Ta3Sn [Pm-3n] / r2SCAN meta-GGA / relative increase in electrical resistivity with temperature at 300 K: 0.35 % per K / electrical resistivity at 77 K: 31 μΩ-cm / resistivity of a 8 nm nanowire along the most favorable of the three axes at 300 K: 160 μΩ-cm / electronic mean free path λ at T = 300 K weighted by contribution to the current: 0.85 nm / τ_Drude (300 K): 2.1 fs / electronic thermal conductivity κ_e at 300 K estimated using the Wiedemann-Franz law: 4.9 W m⁻¹ K⁻¹
trigonal RuFeSrO6 [P312, #149] / r2SCAN+U / mean atomic volume: 13.1 Å³/atom
rhombohedral BaMg2P2O8 [R-3, #148] / r2SCAN meta-GGA / F_vib(50 K): 89 meV per atom / F_vib(100 K): 87 meV per atom / F_vib(200 K): 80 meV per atom / F_vib(298 K): 66 meV per atom / F_vib(600 K): -7 meV per atom / F_vib(1000 K): -156 meV per atom
ilmenite-type lithium tantalate / r2SCAN meta-GGA / strongest infrared line wavenumber: 263 cm^-1 / intensity of the strongest IR band: 1686 km/mol / total IR intensity: 4757 km/mol / highest polar LO phonon frequency: 803 cm^-1